bulk GaN in the B4 (wurtzite) phase, zero external stress; r²SCAN+rVV10 (remark: not checked against measurements); edge a of its 4-atom cell 3.181 Å; edge b of its 4-atom cell 3.181 Å; edge c of its 4-atom cell 5.181 Å